First-principles data

According to r²SCAN+D4, ordered Hf$_{0.5}$Ti$_{0.5}$Cl$_2$ (Pmmn, no. 59) (temperature: 300) has a lattice thermal conductivity in r2SCAN with dispersion forces at 300 K in the best direction of 29.7 W/(m K), a ratio of the lattice thermal conductivity in r2SCAN with dispersion forces at 300 K in the best direction to that in the worst of 31.7, a mean lattice thermal conductivity with one isotope of each element at 300 K by the Boltzmann equation in r2SCAN of 17.71 W/(m K) and a free path beyond which half of the heat is carried at 300 K by the Boltzmann equation in r2SCAN of 83.4 nm.